AuIn$_6$Pd$_3$Pt$_2$ [Immm] | HSE06 (remark: doubtful) | energy of mixing ΔE$_{mix}$ (reference states: PdPtIn$_2$ and PdAuIn$_2$, both in space group Fm$\bar{3}$m) -4.739 meV/atom